DFT results

Q: What does PBEsol give for tetragonal AlLa2Mg (space group P4/mmm)?
A: The electronic density of states near the Fermi level (within about 0.2 eV) is 0.939 states/eV per atom and the Fermi velocity averaged over the Fermi surface is 2.768 10⁵ m/s.